a Si dangling bond (backed by three O) with added F near the interface of SiO2 on Si0.75Ge0.25(110) strained to Si (4.3 Å into the amorphous SiO2 from interface 2) was studied in HSE06 (remark: one site in one model; the site was built around H, so may be tight; a lower structure may be missing; not checked against measurements), where its binding energy (positive if bound) relative to interstitial F 5.9 Å into the amorphous SiO2 (Fermi level at the VBM of Si0.75Ge0.25) equals 3.76 eV, its binding energy (positive if bound) relative to interstitial F 5.9 Å into the amorphous SiO2 (Fermi level at mid-gap of Si0.75Ge0.25) equals 3.76 eV and its binding energy (positive if bound) relative to interstitial F 5.9 Å into the amorphous SiO2 (Fermi level at the CBM of Si0.75Ge0.25) equals 3.44 eV.